Relaxed structures from a DFT study of Re on Ga's site in GaAlAs2 (P-4m2)

They can include metastable forms and reference structures, such as a clean host or a free molecule. Learned potentials proposed many of the starting structures, and made any amorphous part.

A periodic cell (Al12As24Ga11Re, charge +4), relaxed in r2SCAN with forces of up to 0.11 eV/Å left:
48
Lattice="-4.0142 -8.0284 -5.6691 4.0142 -8.0284 5.6691 -8.0284 4.0142 5.6691" pbc="T T T"
Al -6.062 -6.056 -2.82
As -6.022 -4.03 -1.458
As -2.028 -12.02 -1.412
As -6.006 -8.032 -1.412
As -2.018 -8.015 -1.389
As -2.038 -4.001 -1.409
Re -0.018 -16.034 0.021
Ga -4.025 -12.021 0.001
Ga -4.028 -8.035 0.02
Ga -4.04 -4.047 0.016
Ga -7.944 -4.043 0.067
As 0.034 -14.052 1.349
As -0.01 -1.928 1.347
As -4.021 -10.052 1.434
As -0.012 -10.009 1.448
As -8.024 -6.065 1.417
As -4.015 -6.034 1.424
As -0.004 -6.026 1.438
As -8.007 -2.004 1.398
As -4.033 -2.026 1.41
Al -6.042 -9.976 2.779
Al -2.025 -10.04 2.836
Al -6.009 -6.022 2.821
Al -2.015 -6.007 2.828
Al -6.029 -2.039 2.844
Al -9.971 -5.992 2.868
Al -9.964 -2.022 2.86
Al -2.085 -2.005 2.874
As -5.984 -8.034 4.241
As -1.994 -8.022 4.211
As -1.984 -4.016 4.231
As -6.007 -0.007 4.246
As -6.136 -12.071 4.322
As 2.06 -8.015 4.339
As -6.015 -4.03 4.253
Ga -8.005 -7.922 5.587
Ga -3.994 -4.005 5.629
Ga -8.019 -0.093 5.592
Ga -4.006 -0.022 5.649
Ga -3.988 -8.03 5.659
Ga -0.112 -8.032 5.748
Ga -7.999 -4.008 5.658
As -4.01 -6.004 7.048
As -0.002 -5.995 7.085
As -4.022 -2.026 7.064
Al -5.99 -6.072 8.448
Al -2.025 -6.099 8.441
Al -5.995 -1.921 8.465

A periodic cell (Al12As24Ga11Re, charge +2, atomic moments summing to 1.7 μB), relaxed in r2SCAN with forces of up to 0.13 eV/Å left:
48
Lattice="-4.0142 -8.0284 -5.6691 4.0142 -8.0284 5.6691 -8.0284 4.0142 5.6691" pbc="T T T"
Re -4.017 -8.024 -5.638
Al -6.067 -6.04 -2.811
As -2.027 -12.027 -1.424
As -6.016 -8.034 -1.415
As -2.013 -8.028 -1.406
As -6.03 -4.019 -1.436
As -2.037 -4.021 -1.433
Ga -4.026 -12.024 0.004
Ga -4.019 -8.031 0.015
Ga -4.033 -4.037 0.007
Ga -7.992 -4.03 0.05
As -0.007 -14.042 1.384
As -4.014 -10.042 1.432
As 0.002 -10.023 1.439
As -8.017 -6.044 1.42
As -4.007 -6.029 1.42
As 0.008 -6.03 1.433
As -8.018 -2.001 1.41
As -4.022 -2.021 1.409
As -0.006 -2.006 1.379
Al -6.038 -9.993 2.808
Al -2.012 -10.039 2.838
Al -9.995 -5.998 2.843
Al -6.005 -6.014 2.827
Al -2.005 -6.011 2.829
Al -9.995 -2.03 2.839
Al -6.019 -2.028 2.829
Al -2.054 -1.999 2.851
As -5.994 -8.021 4.236
As -1.991 -8.024 4.225
As -6.019 -4.021 4.239
As -1.994 -4.012 4.233
As -6.012 -0.017 4.23
As -6.078 -12.044 4.286
As 2.046 -8.023 4.296
Ga -8.014 -7.957 5.597
Ga -4.008 -4.005 5.642
Ga -8.027 -0.067 5.597
Ga -3.99 -8.027 5.661
Ga -0.054 -8.025 5.727
Ga -8.012 -4.011 5.655
Ga -4.014 -0.005 5.659
As -4.012 -6.011 7.059
As -0.017 -5.996 7.097
As -4.011 -2.014 7.068
Al -5.992 -6.061 8.475
Al -2.039 -6.067 8.481
Al -5.991 -1.954 8.479

A periodic cell (Al12As24Ga11Re), relaxed in r2SCAN with forces of up to 0.14 eV/Å left:
48
Lattice="-4.0142 -8.0284 -5.6691 4.0142 -8.0284 5.6691 -8.0284 4.0142 5.6691" pbc="T T T"
Al -6.035 -6.036 -2.833
As -2.009 -12.056 -1.429
As -6.025 -8.038 -1.424
As -2.001 -8.042 -1.429
As -6.023 -4.026 -1.433
As -2.01 -4.032 -1.44
Ga -4.008 -8.037 -0.008
Ga -8.027 -4.028 -0.002
Ga -4.015 -4.027 -0.01
Re -0.001 -0.013 0.008
As -0.004 -14.096 1.396
As -4.008 -10.047 1.41
As 0.007 -10.047 1.42
As -8.023 -6.037 1.412
As -4.008 -6.032 1.414
As 0.007 -6.04 1.419
As -8.026 -2.017 1.409
As -4.018 -2.022 1.412
As 0 -1.993 1.397
Al -2.004 -10.05 2.828
Al -6.02 -10.041 2.818
Al -10.022 -6.035 2.829
Al -6.017 -6.03 2.824
Al -2.001 -6.034 2.827
Al -10.025 -2.025 2.824
Al -6.023 -2.023 2.823
Al -2.017 -2.015 2.834
As -6.019 -8.039 4.224
As -2.002 -8.044 4.233
As -6.02 -4.026 4.233
As -2.006 -4.028 4.234
As -6.024 -0.017 4.227
As -6.066 -12.056 4.262
As 2.052 -8.044 4.27
Ga -8.019 -8.035 5.653
Ga -4.013 -8.044 5.652
Ga -0.002 -8.042 5.673
Ga -8.024 -4.029 5.662
Ga -4.012 -4.024 5.659
Ga -0.002 -4.025 5.661
Ga -8.027 -0.023 5.652
Ga -4.021 -0.011 5.658
As -4.018 -6.037 7.068
As -0.007 -6.028 7.085
As -4.015 -2.017 7.074
Al -6.011 -6.048 8.492
Al -2.019 -6.044 8.49
Al -6.01 -2.008 8.493

A periodic cell (Al12As24Ga11Re, atomic moments summing to 1.5 μB), relaxed in r2SCAN with forces of up to 0.12 eV/Å left:
48
Lattice="-4.0142 -8.0284 -5.6691 4.0142 -8.0284 5.6691 -8.0284 4.0142 5.6691" pbc="T T T"
Al -1.985 -10.046 -2.794
Al -6.029 -6.036 -2.802
As -1.997 -12.077 -1.428
As -6.025 -8.037 -1.404
As -1.999 -8.037 -1.403
As -6.035 -4.018 -1.416
As -2.014 -4.004 -1.433
Ga -4.01 -8.035 0.01
Ga -8.072 -4.032 -0.011
Ga -4.017 -4.018 0.001
Ga -0.006 -3.99 -0.005
Re -0.017 -0.015 0.011
As -4.002 -10.054 1.412
As 0.006 -10.063 1.404
As -8.042 -6.037 1.418
As -4.012 -6.028 1.42
As -0.001 -6.022 1.4
As -8.035 -2.021 1.409
As -4.008 -2.012 1.419
As 0.013 -14.116 1.459
As 0.012 -1.971 1.459
Al -1.995 -10.055 2.829
Al -6.03 -10.041 2.787
Al -6.028 -6.035 2.821
Al -1.998 -6.036 2.825
Al -6.026 -2.013 2.818
Al -10.007 -2.019 2.865
Al -2.02 -2.011 2.863
As -6.096 -12.057 4.218
As -6.021 -8.054 4.215
As -1.986 -8.047 4.229
As 2.062 -8.042 4.2
As -6.031 -4.024 4.222
As -1.998 -4.036 4.237
As -6.035 -0.003 4.222
Ga -4.008 -8.057 5.637
Ga -4.019 -4.029 5.636
Ga -8.014 -8.08 5.666
Ga 0.034 -8.042 5.655
Ga -8.018 -4.026 5.671
Ga 0.011 -4.035 5.664
Ga -4.034 -0.005 5.657
As -4.014 -6.042 7.041
As 0.015 -6.037 7.089
As -4.019 -2.023 7.05
Al -6.006 -6.051 8.455
Al -2.017 -6.047 8.456
Al -6.013 -2.003 8.459

A periodic cell (Al12As24Ga11Re, charge -2), relaxed in r2SCAN with forces of up to 0.13 eV/Å left:
48
Lattice="-4.0142 -8.0284 -5.6691 4.0142 -8.0284 5.6691 -8.0284 4.0142 5.6691" pbc="T T T"
Al -2.009 -10.045 -2.783
Al -5.998 -6.017 -2.803
Al -2.008 -6.002 -2.79
As -1.992 -12.093 -1.437
As -6.029 -8.014 -1.395
As -1.987 -8.021 -1.404
As -6.033 -3.991 -1.412
As -2.011 -3.967 -1.427
Ga 0.007 -12.141 0.03
Ga -3.996 -8.017 0.015
Ga 0.007 -8.025 0.018
Ga -8.106 -4.002 -0.036
Ga -4.013 -3.981 0.01
Ga -0.013 -3.922 0.038
Re -0.017 -0.009 0.029
As 0.009 -10.066 1.378
As -4.005 -10.047 1.401
As -8.057 -6.007 1.425
As -4.017 -6.002 1.425
As -0.004 -5.995 1.384
As -8.05 -2.009 1.424
As -4.001 -1.984 1.435
As 0.022 -14.155 1.481
As 0.013 -1.913 1.492
Al -6.026 -10.073 2.794
Al -1.989 -10.039 2.819
Al -6.042 -6.032 2.824
Al -1.993 -6.031 2.826
Al -6.031 -1.984 2.82
Al -1.993 -1.993 2.871
As -6.134 -12.045 4.226
As -6.033 -8.057 4.208
As -1.979 -8.04 4.232
As 2.108 -8.035 4.204
As -6.037 -4.01 4.22
As -2.001 -4.034 4.243
As -6.048 0.025 4.224
Ga -4.014 -8.051 5.634
Ga 0.089 -8.027 5.636
Ga -4.023 -4.032 5.642
Ga 0.02 -4.048 5.669
Ga -4.041 0.016 5.664
As -4.021 -6.038 7.047
As -4.025 -2.013 7.047
As 0.024 -6.039 7.1
Al -6.021 -6.003 8.463
Al -2.011 -5.996 8.467
Al -6.024 -2.037 8.463

A periodic cell (Al12As24Ga11Re, charge -2, atomic moments summing to 1.2 μB), relaxed in r2SCAN with forces of up to 0.12 eV/Å left:
48
Lattice="-4.0142 -8.0284 -5.6691 4.0142 -8.0284 5.6691 -8.0284 4.0142 5.6691" pbc="T T T"
Al -2.01 -10.049 -2.824
Al -5.999 -6.007 -2.839
Al -2.014 -6.005 -2.829
As -2.008 -12.07 -1.434
As -6.031 -8.014 -1.421
As -1.986 -8.024 -1.429
As -5.987 -3.995 -1.425
As -1.981 -3.993 -1.43
Ga -0.022 -12.122 0.038
Ga -4 -8.025 -0.017
Ga -0.002 -8.027 0.014
Ga -8.024 -4.004 -0.034
Ga -3.986 -3.988 -0.005
Ga 0.005 -3.947 0.049
As 0.009 -14.163 1.432
As 0.001 -10.055 1.398
As -4.007 -10.035 1.395
As -8.032 -6.011 1.418
As -4.016 -6.014 1.412
As -0.007 -6.008 1.406
As -8.031 -2.011 1.424
As -4.009 -1.989 1.424
As 0.019 -1.905 1.442
Al -6.005 -10.067 2.827
Al -2 -10.032 2.825
Al 1.996 -10.022 2.828
Al 1.991 -6.05 2.831
Al -6.032 -6.033 2.831
Al -2.01 -6.025 2.832
Al -6.022 -1.992 2.832
Al -1.984 -1.996 2.834
As -6.054 -8.045 4.229
As -2.045 -8.031 4.238
As 2.014 -8.038 4.247
As -6.028 -4.013 4.236
As -2.02 -4.02 4.243
As -6.029 0.012 4.242
As -6.029 -12.047 4.255
Ga 0.007 -8.029 5.632
Ga -4.048 -8.041 5.657
Ga -4.019 -4.026 5.673
Ga 0.003 -4.036 5.661
Ga -4.02 0.004 5.67
As -4.019 -6.035 7.087
As 0.01 -6.036 7.084
As -4.02 -2.01 7.087
Al -1.99 -6 8.498
Re -4.021 -4.021 11.298

A periodic cell (Al12As24Ga11Re, charge -4), relaxed in r2SCAN:
48
Lattice="-4.0142 -8.0284 -5.6691 4.0142 -8.0284 5.6691 -8.0284 4.0142 5.6691" pbc="T T T"
Al -2.002 -10.121 -2.757
Al -5.979 -5.873 -2.788
Al -2.001 -5.919 -2.78
As -6.002 -7.972 -1.458
As -1.981 -12.122 -1.366
As -1.952 -8.011 -1.433
As -1.948 -3.942 -1.356
As -6.149 -3.957 -1.295
Ga -4.051 -3.953 -0.082
Ga -8.015 -7.986 -0.032
Ga -3.973 -8.002 -0.031
Ga 0.02 -8.033 0.035
Re -11.635 -4.014 -0.026
Ga 0.032 -12.171 0.115
Ga 0.047 -3.897 0.11
Ga -9.233 -4.008 0.663
As 0.056 -10.056 1.423
As -3.965 -10.015 1.364
As -4.004 -5.981 1.392
As 0.042 -6.006 1.435
As -3.993 -1.985 1.411
As 0.024 -14.222 1.496
As -8.041 -6.056 1.471
As -8.037 -1.962 1.46
As 0.043 -1.848 1.487
Al -6.009 -10.025 2.731
Al -2.001 -6.051 2.818
Al -6.019 -6.042 2.829
Al -6.013 -1.974 2.816
Al -1.98 -1.984 2.826
Al -1.964 -10.12 2.856
As -5.747 -12.046 3.937
As -6.043 -8.064 4.218
As -1.981 -8.062 4.205
As -6.015 -4.006 4.221
As -1.993 -4.034 4.226
As -6.024 0.031 4.232
As 2.339 -8.053 4.332
Ga 0.166 -8.049 5.543
Ga -4.005 -8.075 5.61
Ga 0.007 -4.073 5.698
Ga -4 -4.033 5.651
As -4.026 -6.062 7.022
As -4.024 -1.99 7.025
As 0.057 -6.098 7.067
Al -1.999 -6.042 8.402
Al -5.968 -5.97 8.533
Al -5.972 -2.091 8.547

A periodic cell (Al12As24Ga11Re, charge -4, atomic moments summing to 1.3 μB), relaxed in r2SCAN with forces of up to 0.19 eV/Å left:
48
Lattice="-4.0142 -8.0284 -5.6691 4.0142 -8.0284 5.6691 -8.0284 4.0142 5.6691" pbc="T T T"
Al -1.984 -10.132 -2.754
Al -5.964 -5.9 -2.802
Al -1.976 -5.902 -2.772
As -6.006 -7.995 -1.454
As -1.961 -12.121 -1.36
As -1.934 -8.01 -1.449
As -6.147 -3.976 -1.317
As -1.944 -3.942 -1.349
Ga -4.051 -3.968 -0.083
Ga -8.024 -7.984 -0.033
Ga -3.962 -8.006 -0.048
Re -11.721 -4.008 0.039
Ga 0.044 -12.117 0.103
Ga 0.046 -3.949 0.108
Ga -9.306 -4.001 0.695
As -3.974 -10.006 1.358
As 0.044 -10.033 1.433
As -3.999 -5.997 1.395
As 0.048 -6.035 1.437
As -3.986 -1.99 1.414
As 0.065 -14.108 1.488
As -8.045 -6.041 1.455
As -8.033 -1.973 1.452
As 0.076 -1.947 1.478
Al -1.974 -10.11 2.849
Al -6.009 -10.029 2.761
Al -6.023 -6.037 2.819
Al -1.988 -6.041 2.812
Al -6.011 -1.976 2.814
Al -1.956 -2 2.813
As -5.824 -12.05 3.97
As -6.028 -8.053 4.218
As -1.973 -8.05 4.21
As -6.004 -4.009 4.216
As -1.99 -4.029 4.23
As -6.031 0.025 4.23
As 2.271 -8.06 4.286
Ga -3.998 -8.074 5.618
Ga 0.151 -8.043 5.563
Ga 0.022 -4.051 5.685
Ga -7.999 -4.021 5.695
Ga -3.997 -4.024 5.658
As -4.01 -6.064 7.022
As -4.012 -1.98 7.033
As 0.06 -6.082 7.053
Al -1.984 -6.042 8.416
Al -5.971 -5.997 8.523
Al -5.971 -2.071 8.545

A periodic cell (Al12As24Ga11Re, charge -3, atomic moments summing to 0.7 μB), relaxed in r2SCAN:
48
Lattice="-4.0142 -8.0284 -5.6691 4.0142 -8.0284 5.6691 -8.0284 4.0142 5.6691" pbc="T T T"
Al -5.968 -5.888 -2.782
Al -1.967 -5.911 -2.761
Al -1.971 -10.12 -2.742
As -1.963 -12.12 -1.359
As -5.999 -7.978 -1.45
As -1.947 -8.01 -1.43
As -6.158 -3.981 -1.294
As -1.947 -3.94 -1.345
Ga -4.059 -3.973 -0.089
Ga -8.024 -7.984 -0.04
Ga -3.97 -8.006 -0.03
Re -11.718 -4.018 0.02
Ga 0.053 -12.154 0.092
Ga 0.052 -3.913 0.094
Ga -9.281 -4.008 0.667
As 0.059 -10.056 1.415
As -3.946 -10.015 1.373
As -8.048 -6.043 1.449
As -3.998 -5.988 1.393
As 0.047 -6.006 1.43
As -8.041 -1.972 1.438
As -3.993 -2 1.409
As 0.062 -14.173 1.513
As 0.068 -1.895 1.511
Al -5.997 -10.019 2.723
Al -6.022 -6.028 2.811
Al -1.992 -6.043 2.818
Al -6.02 -1.983 2.804
Al -1.981 -1.985 2.833
Al -1.947 -10.14 2.863
As -5.833 -12.044 3.957
As -6.027 -8.057 4.205
As -1.964 -8.066 4.205
As -6.005 -4.005 4.214
As -1.982 -4.026 4.23
As -6.027 0.026 4.222
As 2.245 -8.05 4.304
Ga -3.998 -8.071 5.608
Ga 0.127 -8.046 5.593
Ga -3.995 -4.024 5.648
Ga 0.022 -4.055 5.693
Ga -7.995 -4.018 5.694
As -4.016 -6.06 7.017
As -4.018 -1.984 7.022
As 0.066 -6.078 7.072
Al -1.991 -6.047 8.401
Al -5.968 -5.996 8.521
Al -5.971 -2.062 8.534

A periodic cell (Al12As24Ga11Re, charge -1, atomic moments summing to 0.6 μB), relaxed in r2SCAN with forces of up to 0.15 eV/Å left:
48
Lattice="-4.0142 -8.0284 -5.6691 4.0142 -8.0284 5.6691 -8.0284 4.0142 5.6691" pbc="T T T"
Al -2.008 -10.048 -2.814
Al -6.023 -6.022 -2.811
Al -2.006 -6.015 -2.82
As -1.996 -12.072 -1.434
As -6.031 -8.027 -1.411
As -1.991 -8.029 -1.421
As -6.039 -4.006 -1.413
As -2.008 -4 -1.431
Ga 0.007 -12.101 0.014
Ga -4.002 -8.028 -0.009
Re -12.019 -4.024 0.015
Ga -8.082 -4.017 -0.024
Ga -4.015 -4.005 -0.001
Ga -0.005 -3.97 0.014
As 0.01 -10.057 1.402
As -3.999 -10.044 1.395
As -8.043 -6.024 1.416
As -4.013 -6.023 1.415
As 0.003 -6.015 1.403
As -8.041 -2.015 1.412
As -4.011 -2.003 1.422
As -0.004 -14.125 1.452
As -0.007 -1.948 1.454
Al -6.015 -10.047 2.791
Al -1.997 -10.046 2.824
Al -6.031 -6.032 2.821
Al -1.998 -6.035 2.826
Al -6.029 -2.004 2.819
Al -2.011 -2.012 2.858
As -6.086 -12.051 4.197
As -6.029 -8.048 4.215
As -1.987 -8.044 4.233
As 2.101 -8.044 4.236
As -6.027 -4.019 4.226
As -2.008 -4.037 4.242
As -6.038 0.005 4.223
Ga -4.015 -8.051 5.637
Ga 0.059 -8.041 5.639
Ga -8.022 -4.018 5.674
Ga -4.019 -4.031 5.655
Ga 0.012 -4.038 5.659
Ga -4.035 0.001 5.658
As -4.018 -6.045 7.055
As 0.017 -6.041 7.08
As -4.02 -2.014 7.06
Al -6.012 -6.027 8.478
Al -2.005 -6.029 8.461
Al -6.015 -2.026 8.482

A periodic cell (Al12As24Ga11Re, charge -1, atomic moments summing to 2.2 μB), relaxed in r2SCAN with forces of up to 0.12 eV/Å left:
48
Lattice="-4.0142 -8.0284 -5.6691 4.0142 -8.0284 5.6691 -8.0284 4.0142 5.6691" pbc="T T T"
Al -1.996 -10.046 -2.819
Al -6.012 -6.027 -2.83
As -2.008 -12.072 -1.437
As -6.026 -8.03 -1.415
As -1.99 -8.033 -1.42
As -5.984 -4.01 -1.43
As -1.984 -3.999 -1.44
Ga -0.016 -12.117 0.025
Ga -4.002 -8.031 -0.008
Ga 0.004 -8.036 0.006
Ga -8.002 -4.02 -0.022
Ga -3.985 -4.004 -0.009
Ga 0.009 -3.959 0.023
As 0.006 -14.158 1.442
As 0 -10.059 1.401
As -4.007 -10.046 1.4
As -8.027 -6.026 1.417
As -4.015 -6.022 1.411
As -0.008 -6.013 1.397
As -8.027 -2.018 1.417
As -4.011 -2.002 1.417
As 0.018 -1.923 1.445
Al -6.013 -10.056 2.813
Al -2.001 -10.042 2.825
Al -6.026 -6.038 2.83
Al -2.008 -6.031 2.824
Al -10.026 -2.011 2.844
Al -6.02 -2.006 2.829
Al -2 -2 2.836
As -5.988 -12.054 4.233
As -6.047 -8.052 4.23
As -2.046 -8.037 4.231
As 1.967 -8.037 4.223
As -6.025 -4.022 4.233
As -2.011 -4.025 4.231
As -6.022 0.003 4.233
Ga -0.022 -8.038 5.641
Ga -4.043 -8.047 5.654
Ga -4.014 -4.026 5.658
Ga 0.001 -4.035 5.655
Ga -4.022 -0.005 5.667
As -4.014 -6.035 7.074
As 0.011 -6.038 7.079
As -4.018 -2.02 7.08
Al -6.023 -6.023 8.479
Al -1.995 -6.023 8.481
Al -6.035 -2.023 8.482
Re -4.024 -4.027 11.271

A periodic cell (Al12As24Ga11Re, charge +1, atomic moments summing to 0.8 μB), relaxed in r2SCAN with forces of up to 0.13 eV/Å left:
48
Lattice="-4.0142 -8.0284 -5.6691 4.0142 -8.0284 5.6691 -8.0284 4.0142 5.6691" pbc="T T T"
Re -4.013 -8.029 -5.656
Al -6.041 -6.036 -2.824
As -2.014 -4.019 -1.453
As -2.014 -12.036 -1.437
As -6.01 -8.032 -1.42
As -2.005 -8.03 -1.418
As -6.011 -4.018 -1.44
Ga -4.013 -12.032 -0.006
Ga -4.009 -8.031 0.008
Ga -8.004 -4.024 0.007
Ga -4.01 -4.023 -0.01
As 0 -14.064 1.377
As -4.004 -10.043 1.424
As 0.009 -10.027 1.422
As -8.014 -6.031 1.409
As -4.001 -6.022 1.411
As 0.01 -6.031 1.417
As -8.014 -2.008 1.403
As -4.011 -2.016 1.405
As 0.005 -1.998 1.372
Al -6.028 -10.012 2.809
Al -1.998 -10.037 2.833
Al -10.002 -6.005 2.831
Al -6.006 -6.017 2.818
Al -1.998 -6.021 2.824
Al -10.001 -2.028 2.826
Al -6.013 -2.018 2.819
Al -2.028 -1.996 2.837
As -6.004 -8.024 4.224
As -1.996 -8.028 4.23
As -6.016 -4.017 4.228
As -1.99 -4.012 4.223
As -6.009 -0.01 4.22
As -6.063 -12.047 4.278
As 2.043 -8.028 4.283
Ga -8.015 -7.993 5.621
Ga -4.005 -4.004 5.637
Ga -8.021 -0.038 5.617
Ga -4.001 -8.032 5.653
Ga -0.024 -8.025 5.696
Ga -8.012 -4.014 5.654
Ga -4.012 -0.001 5.654
As -4.008 -6.013 7.051
As -0.004 -6.003 7.09
As -4.008 -2.01 7.065
Al -5.993 -6.045 8.471
Al -2.025 -6.048 8.477
Al -5.997 -1.977 8.477

A periodic cell (Al12As24Ga11Re, charge +3, atomic moments summing to 1.1 μB), relaxed in r2SCAN with forces of up to 0.12 eV/Å left:
48
Lattice="-4.0142 -8.0284 -5.6691 4.0142 -8.0284 5.6691 -8.0284 4.0142 5.6691" pbc="T T T"
Al -6.059 -6.048 -2.827
As -2.014 -12.021 -1.427
As -6.005 -8.034 -1.42
As -1.986 -8.034 -1.41
As -6.021 -4.033 -1.447
As -2.019 -4.038 -1.441
Ga -4.015 -12.025 -0.017
Ga -4.001 -8.027 -0.013
Ga -7.976 -4.03 0.037
Ga -4.019 -4.031 -0.024
As 0.003 -14.058 1.369
As -4.002 -10.043 1.43
As 0.016 -10.031 1.43
As -8.012 -6.049 1.411
As -3.996 -6.029 1.419
As 0.017 -6.017 1.433
As -8.016 -2.007 1.405
As -4.014 -2.029 1.415
As 0.009 -1.984 1.368
Al -6.031 -9.99 2.786
Al -1.994 -10.04 2.828
Al -9.989 -5.995 2.835
Al -5.999 -6.006 2.808
Al -1.994 -6.009 2.826
Al -9.997 -2.039 2.827
Al -6.018 -2.026 2.816
Al -2.042 -1.993 2.841
As -5.999 -8.022 4.229
As -1.992 -8.031 4.228
As -6.016 -4.021 4.248
As -1.991 -4.001 4.23
As -6.014 -0.017 4.232
As -6.061 -12.044 4.286
As 2.031 -8.032 4.288
Ga -8.011 -7.963 5.599
Ga -4 -8.027 5.638
Ga -4.002 -4.009 5.629
Ga -8.024 -0.05 5.601
Ga -4.012 -0.01 5.637
Ga -0.061 -8.024 5.723
Re 4.004 -8.021 5.664
Ga -8.004 -4.003 5.673
As -4.009 -6.02 7.056
As -0.014 -5.992 7.098
As -4.01 -2.015 7.062
Al -5.987 -6.07 8.462
Al -2.033 -6.072 8.467
Al -5.99 -1.946 8.467

A periodic cell (Al24As48Ga23Re, charge +2, atomic moments summing to 1.7 μB), relaxed in r2SCAN:
96
Lattice="8.0284 0 -11.3381 4.0142 12.0426 -5.6691 8.0284 4.0142 11.3381" pbc="T T T"
As 10.039 8.035 -12.764
As 10.036 12.042 -12.732
As 14.055 12.046 -12.734
Ga 12.038 8.039 -11.334
Ga 12.048 12.041 -11.313
As 8.027 1.976 -9.956
As 8.032 6.018 -9.913
As 12.048 6.029 -9.924
As 8.025 10.038 -9.905
As 12.035 10.034 -9.908
As 16.056 14.058 -9.906
Al 10.081 1.991 -8.478
Al 10.048 6.015 -8.511
Al 10.034 10.018 -8.494
Al 14.046 10.033 -8.505
Al 14.05 14.042 -8.494
As 6.029 4.009 -7.094
As 10.023 4.012 -7.096
As 6.042 8.009 -7.092
As 10.044 8.011 -7.086
As 14.047 8.03 -7.094
As 10.027 12.041 -7.106
As 14.032 12.036 -7.092
As 5.984 12.04 -7.05
Ga 8.027 3.999 -5.663
Ga 12.047 4 -5.682
Ga 8.049 8.009 -5.666
Ga 12.054 8.022 -5.665
Ga 12.032 12.044 -5.663
Ga 16.032 12.032 -5.675
Ga 8.083 12.039 -5.615
As 8.039 6.009 -4.252
As 12.038 10.032 -4.255
As 16.051 10.036 -4.252
As 4.018 10.073 -4.287
As 4.012 2.001 -4.24
As 8.029 2.004 -4.236
As 4.019 6.021 -4.246
As 12.039 6 -4.249
As 8.034 10.018 -4.248
As 16.048 14.035 -4.247
As 12.039 14.05 -4.25
Al 14.062 6.064 -2.865
Al 18.055 10.05 -2.85
Al 6.021 2.018 -2.829
Al 6.035 6.024 -2.844
Al 10.039 6.027 -2.833
Al 10.046 10.035 -2.832
Al 14.043 10.047 -2.849
Al 6.068 10.052 -2.804
Al 10.045 14.048 -2.829
Al 14.035 14.048 -2.832
Al 18.019 14.07 -2.811
As 2.031 4.03 -1.426
As 6.034 4.025 -1.424
As 10.04 4.016 -1.43
As 14.083 4.017 -1.381
As 6.005 8.027 -1.429
As 10.029 8.032 -1.425
As 14.031 8.039 -1.427
As 10.034 12.041 -1.424
As 14.045 12.041 -1.425
Ga 16.059 8.087 -0.066
Ga 4.039 4.029 0.002
Ga 8.033 4.016 0.009
Re 16.053 4.018 -0.002
Ga 8.024 8.033 -0.009
Ga 12.025 8.041 -0.003
Ga 8.052 12.039 0.017
Ga 12.038 12.033 -0.011
Ga 16.043 12.048 -0.008
Ga 11.985 4.016 0.055
As 4.022 2.02 1.42
As 8.02 6.027 1.412
As 12.031 6.037 1.423
As 8.022 10.03 1.42
As 12.034 10.038 1.418
As 12.04 14.053 1.402
Al 6.021 6.028 2.831
Al 10.015 6.027 2.834
Al 10.028 10.025 2.824
Al 14.04 10.02 2.818
Al 10.052 14.005 2.812
Al 14.028 13.999 2.813
Al 14.001 6.002 2.861
As 6.018 4.017 4.235
As 10.028 4.016 4.237
As 10.03 8.03 4.246
As 10.017 12.031 4.248
Ga 8.021 4.017 5.648
Ga 12.044 11.991 5.612
Ga 12.017 4.011 5.671
Ga 8.019 8.041 5.657
Ga 12.029 8.024 5.658
As 8.028 6.021 7.071
Al 10.017 6.067 8.481

A periodic cell (Al24As48Ga23Re), relaxed in r2SCAN:
96
Lattice="8.0284 0 -11.3381 4.0142 12.0426 -5.6691 8.0284 4.0142 11.3381" pbc="T T T"
As 10.035 8.031 -12.76
As 10.031 12.041 -12.753
As 14.055 12.043 -12.752
Ga 12.041 8.031 -11.339
Ga 12.042 12.042 -11.336
As 8.03 1.966 -9.943
As 8.029 6.021 -9.916
As 12.043 6.022 -9.919
As 8.026 10.035 -9.911
As 12.042 10.035 -9.915
As 16.061 14.052 -9.91
Al 10.046 2.003 -8.5
Al 6.023 6.018 -8.505
Al 10.037 6.02 -8.505
Al 10.036 10.033 -8.501
Al 14.05 10.035 -8.505
Al 14.052 14.049 -8.501
As 6.022 4.012 -7.091
As 10.033 4.013 -7.09
As 6.025 8.021 -7.091
As 10.037 8.025 -7.09
As 14.048 8.029 -7.091
As 5.98 12.042 -7.06
As 10.036 12.042 -7.094
As 14.049 12.041 -7.091
Ga 8.027 4.01 -5.668
Ga 12.043 4.012 -5.669
Ga 8.03 8.028 -5.67
Ga 12.043 8.025 -5.667
Ga 8.032 12.041 -5.664
Ga 12.042 12.044 -5.669
Ga 16.054 12.039 -5.668
As 4.016 10.079 -4.274
As 4.013 2.006 -4.244
As 8.03 2.005 -4.245
As 4.017 6.021 -4.247
As 8.032 6.019 -4.249
As 12.045 6.016 -4.244
As 8.035 10.031 -4.246
As 12.045 10.035 -4.249
As 16.058 10.034 -4.246
As 12.043 14.049 -4.246
As 16.053 14.046 -4.247
Al 6.021 2.009 -2.833
Al 2.009 6.024 -2.835
Al 6.025 6.021 -2.837
Al 10.037 6.021 -2.833
Al 14.057 6.03 -2.834
Al 6.033 10.04 -2.832
Al 10.039 10.033 -2.835
Al 14.05 10.038 -2.835
Al 14.05 14.049 -2.834
Al 18.055 14.055 -2.833
As 2.01 4.02 -1.422
As 6.022 4.016 -1.421
As 10.035 4.014 -1.422
As 14.092 4.015 -1.39
As 6.019 8.028 -1.424
As 10.035 8.028 -1.421
As 14.045 8.035 -1.422
As 10.034 12.041 -1.423
As 14.048 12.043 -1.422
Re 0 0.001 0.002
Ga 4.014 4.012 0.001
Ga 8.027 4.013 0.003
Ga 12.039 4.015 0.006
Ga 8.026 8.026 -0.001
Ga 12.04 8.029 0.003
Ga 16.055 8.032 -0.006
Ga 8.033 12.043 0.007
Ga 12.04 12.037 -0.002
Ga 16.052 12.044 0
Ga 16.052 16.054 0.004
As 4.02 2.007 1.424
As 8.027 6.021 1.423
As 12.038 6.023 1.424
As 8.03 10.032 1.422
As 12.043 10.035 1.424
As 12.043 14.046 1.415
Al 6.024 2.007 2.836
Al 6.02 6.023 2.835
Al 10.034 6.021 2.836
Al 14.041 6.015 2.837
Al 10.036 10.033 2.836
Al 10.044 14.041 2.837
Al 14.042 14.039 2.836
As 6.021 4.015 4.247
As 10.034 4.014 4.248
As 10.034 8.028 4.248
As 10.032 12.037 4.248
Ga 8.027 4.016 5.668
Ga 8.026 8.031 5.667
Ga 12.04 8.028 5.668
Ga 12.042 12.041 5.664
As 8.029 6.025 7.086
Al 10.031 6.031 8.503
